zinc blende boron nitride, hydrogen at an interstitial site (H_i), BTE-RTA, T = 300 K, q = -1, n_def = 1e20 cm⁻³, carrier-phonon scattering not included by HSE06 (partly with r2SCAN force constants) + T-matrix and Boltzmann transport (remark: the same calculation in r2SCAN missed its lab check on dopants that give free carriers; the defect's scattering is probably a little low) → phonon frequency (below which 50% of the heat is carried) 6.5 THz, phonon mean free path (below which 50% of the heat is carried) 600 nm
magnesium monoxide, substitutional nitrogen impurity at the oxygen site (N_O), RTA at 300 K, q = +1, S = 2/2, n_def = 1×10²⁰ cm⁻³, without phonon–carrier scattering by PBEsol (partly with r2SCAN force constants) + T-matrix and Boltzmann transport (remark: the same calculation in r2SCAN missed its lab check on dopants that give free carriers; the defect's scattering is probably a little low; leaves out scattering by the defect's spin or reorientation; sensitive to a small gap between the defect's levels) → phonon frequency (below which 50% of the heat is carried) 6.7 THz, phonon mean free path (below which 50% of the heat is carried) 19 nm
zinc blende GeSi [No. 216], hydrogen at an interstitial site (H_i), ordered cell, defect charge +1, defect density 1e20 cm⁻³, relaxation time approximation at 300 K, scattering by free carriers not included by HSE06 (partly with r2SCAN force constants) + T-matrix and Boltzmann transport (remark: the same calculation in r2SCAN missed its lab check on dopants that give free carriers; the real, disordered material conducts heat much less well; rough, as an atom is too loosely held to be harmonic) → phonon frequency (below which 50% of the heat is carried) 1.7 THz, phonon mean free path (below which 50% of the heat is carried) 1100 nm
3C-SiC [F-43m], Be on Si's site, charge -1, 1 unpaired electron, no free-carrier scattering, 1e20 defects/cm³, 300 K, relaxation-time approximation by r2SCAN + T-matrix and Boltzmann transport (remark: this method missed its lab check on dopants that give free carriers; the defect's scattering is probably a little low; leaves out scattering by the defect's spin or reorientation; may not be converged in the phonon mesh) → phonon frequency (below which 50% of the heat is carried) 3.5 THz, phonon mean free path (below which 50% of the heat is carried) 880 nm
sapphire (aluminum(III) oxide), zinc at an interstitial site (Zn_i), BTE-RTA, T = 300 K, q = +2, n_def = 1e20 cm⁻³, carrier-phonon scattering not included by PBEsol (partly with r2SCAN force constants) + T-matrix and Boltzmann transport (remark: the same calculation in r2SCAN missed its lab check on dopants that give free carriers; the defect's scattering is probably a little low) → phonon frequency (below which 50% of the heat is carried) 3.9 THz, phonon mean free path (below which 50% of the heat is carried) 52 nm
β-Ga2O3 [C2/m], vacancy on O's site, threefold (two octahedral Ga neighbors) O site, charge +2, no free-carrier scattering, 1e20 defects/cm³, 300 K, relaxation-time approximation by PBEsol (partly with r2SCAN force constants) + T-matrix and Boltzmann transport (remark: the same calculation in r2SCAN missed its lab check on dopants that give free carriers; the defect's scattering is probably a little low; a lower structure may have been missed; this charge state may not be the stable one) → phonon frequency (below which 50% of the heat is carried) 1.9 THz, phonon mean free path (below which 50% of the heat is carried) 59 nm
monoclinic zirconium(IV) oxide [No. 14], substitutional hydrogen impurity at the oxygen site (H_O), three-coordinate oxygen site, charge state +1, defect density 1 × 10^20 cm^-3, at 300 K, within the RTA, without electron-phonon scattering by HSE06 (partly with r2SCAN force constants) + T-matrix and Boltzmann transport (remark: the same calculation in r2SCAN missed its lab check on dopants that give free carriers; the defect's scattering is probably a little low; the host's anharmonic force constants fit less well than usual) → phonon frequency (below which 50% of the heat is carried) 2.8 THz, phonon mean free path (below which 50% of the heat is carried) 31 nm
wurtzite ZnO [P63mc], Na on Zn's site, charge -1, no free-carrier scattering, 1e20 defects/cm³, 300 K, relaxation-time approximation by HSE06 (partly with r2SCAN force constants) + T-matrix and Boltzmann transport (remark: the same calculation in r2SCAN missed its lab check on dopants that give free carriers; the defect's scattering is probably a little low) → phonon frequency (below which 50% of the heat is carried) 2.0 THz, phonon mean free path (below which 50% of the heat is carried) 160 nm
gallium monoarsenide, substitutional silicon impurity at the arsenic site (Si_As), BTE-RTA, T = 300 K, q = -1, n_def = 1e20 cm⁻³, carrier-phonon scattering not included by r2SCAN + T-matrix and Boltzmann transport (remark: this method missed its lab check on dopants that give free carriers; the defect's scattering is probably a little low) → phonon frequency (below which 50% of the heat is carried) 1.7 THz, phonon mean free path (below which 50% of the heat is carried) 210 nm
cubic diamond (carbon), iron at an interstitial site (Fe_i), q = +1, S = 1/2, n_def = 1 × 10²⁰ cm⁻³, T = 300 K, RTA solution, no scattering by free electrons or holes by r2SCAN + T-matrix and Boltzmann transport (remark: this method missed its lab check on dopants that give free carriers; leaves out scattering by the defect's spin or reorientation) → phonon frequency (below which 50% of the heat is carried) 3.8 THz, phonon mean free path (below which 50% of the heat is carried) 1900 nm
rutile SnO2 [P42/mnm], Zn on Sn's site, charge -2, no free-carrier scattering, 1e20 defects/cm³, 300 K, relaxation-time approximation by HSE06 (partly with r2SCAN force constants) + T-matrix and Boltzmann transport (remark: the same calculation in r2SCAN missed its lab check on dopants that give free carriers; the defect's scattering is probably a little low; the change in the bonds probably reaches beyond the atoms calculated) → phonon frequency (below which 50% of the heat is carried) 2.8 THz, phonon mean free path (below which 50% of the heat is carried) 84 nm
cubic boron monoarsenide [No. 216], substitutional antimony impurity at the boron site (Sb_B), BTE-RTA, T = 300 K, q = +2, n_def = 1e20 cm⁻³, carrier-phonon scattering not included by PBEsol (partly with r2SCAN force constants) + T-matrix and Boltzmann transport (remark: the same calculation in r2SCAN missed its lab check on dopants that give free carriers; from a small supercell, whose images affect the defect strongly) → phonon frequency (below which 50% of the heat is carried) 4.4 THz, phonon mean free path (below which 50% of the heat is carried) 230 nm
indium monoarsenide, substitutional antimony impurity at the indium site (Sb_In), BTE-RTA, T = 300 K, q = +2, n_def = 1e20 cm⁻³, carrier-phonon scattering not included by r2SCAN + T-matrix and Boltzmann transport (remark: this method missed its lab check on dopants that give free carriers; the defect's scattering is probably a little low; the host's gap nearly or wholly closes in this functional) → phonon frequency (below which 50% of the heat is carried) 1.0 THz, phonon mean free path (below which 50% of the heat is carried) 430 nm
wurtzite AlN [P63mc], Au on Al's site, charge +1, 3 unpaired electrons, no free-carrier scattering, 1e20 defects/cm³, 300 K, relaxation-time approximation by HSE06 (partly with r2SCAN force constants) + T-matrix and Boltzmann transport (remark: the same calculation in r2SCAN missed its lab check on dopants that give free carriers; the defect's scattering is probably a little low; leaves out scattering by the defect's spin or reorientation; from a small supercell, whose images affect the defect strongly) → phonon frequency (below which 50% of the heat is carried) 6.5 THz, phonon mean free path (below which 50% of the heat is carried) 69 nm
β-trisilicon tetranitride [No. 176], aluminum at an interstitial site (Al_i), BTE-RTA, T = 300 K, q = +3, n_def = 1e20 cm⁻³, carrier-phonon scattering not included by PBEsol (partly with r2SCAN force constants) + T-matrix and Boltzmann transport (remark: the same calculation in r2SCAN missed its lab check on dopants that give free carriers; the defect's scattering is probably a little low; this method makes the pure crystal's conductivity far too high) → phonon frequency (below which 50% of the heat is carried) 3.7 THz, phonon mean free path (below which 50% of the heat is carried) 190 nm
IGZO [No. 160], substitutional erbium impurity at the zinc site (Er_Zn), ordered cell, defect charge +1, defect density 1e20 cm⁻³, relaxation time approximation at 300 K, scattering by free carriers not included by PBEsol (partly with r2SCAN force constants) + T-matrix and Boltzmann transport (remark: the same calculation in r2SCAN missed its lab check on dopants that give free carriers; the defect's scattering is probably a little low; the real, disordered material conducts heat much less well) → phonon frequency (below which 50% of the heat is carried) 1.3 THz, phonon mean free path (below which 50% of the heat is carried) 210 nm
zinc-blende GaP [F-43m], O on P's site, charge -1, no free-carrier scattering, 1e20 defects/cm³, 300 K, relaxation-time approximation by HSE06 (partly with r2SCAN force constants) + T-matrix and Boltzmann transport (remark: the same calculation in r2SCAN missed its lab check on dopants that give free carriers; the defect's scattering is probably a little low; from a small supercell, whose images affect the defect strongly) → phonon frequency (below which 50% of the heat is carried) 1.5 THz, phonon mean free path (below which 50% of the heat is carried) 490 nm
elemental silicon, carbon on a lattice site (C_Si), defect charge q = 0, n_def = 1 × 10^20 cm^-3, T = 300 K, RTA solution by r2SCAN + T-matrix and Boltzmann transport (remark: this method missed its lab check) → phonon frequency (below which 50% of the heat is carried) 2.0 THz, phonon mean free path (below which 50% of the heat is carried) 1100 nm
AlSb [F-43m], In on Al's site, neutral, 1e20 defects/cm³, 300 K, relaxation-time approximation by r2SCAN + T-matrix and Boltzmann transport (remark: this method missed its lab check) → phonon frequency (below which 50% of the heat is carried) 1.9 THz, phonon mean free path (below which 50% of the heat is carried) 210 nm
germanium, oxygen on a lattice site (O_Ge), q = -2, O relaxed off-site to a vacancy–interstitial-like geometry, no electron–phonon scattering, defect density 1e20 cm⁻³, T = 300 K, relaxation time approximation by HSE06 (partly with r2SCAN force constants) + T-matrix and Boltzmann transport (remark: the same calculation in r2SCAN missed its lab check on dopants that give free carriers; rough, as its electronic state depends on the k-points; rough, as an atom is too loosely held to be harmonic; rough, as it relaxed to another structure than r2SCAN's; that move may be an artifact of one k-point) → phonon frequency (below which 50% of the heat is carried) 0.81 THz, phonon mean free path (below which 50% of the heat is carried) 920 nm
wurtzite GaN [P63mc], Rh on Ga's site, charge +2, no free-carrier scattering, 1e20 defects/cm³, 300 K, relaxation-time approximation by HSE06 (partly with r2SCAN force constants) + T-matrix and Boltzmann transport (remark: the same calculation in r2SCAN missed its lab check on dopants that give free carriers; the defect's scattering is probably a little low; from a small supercell, whose images affect the defect strongly) → phonon frequency (below which 50% of the heat is carried) 2.1 THz, phonon mean free path (below which 50% of the heat is carried) 1100 nm
bixbyite diindium trioxide, substitutional chromium impurity at the indium site (Cr_In), C2-symmetric In site, charge +1, 2 unpaired electrons, no free-carrier scattering, 1e20 defects/cm³, 300 K, relaxation-time approximation by r2SCAN + T-matrix and Boltzmann transport (remark: this method missed its lab check on dopants that give free carriers; the defect's scattering is probably a little low; leaves out scattering by the defect's spin or reorientation) → phonon frequency (below which 50% of the heat is carried) 1.5 THz, phonon mean free path (below which 50% of the heat is carried) 130 nm